formula & symmetry & case & method & d(P–O) for the 3rd closest O neighboring P or its starting site [Å] & P–O stretching force constant for the 3rd nearest O among the neighbors of P and of its initial site [eV/Å²] \\
\hline
rutile SnO2 & P42/mnm & P on O's site, charge +3, P relaxed off the site, like an interstitial beside a vacancy & PBEsol & 3.74 & -0.8 \\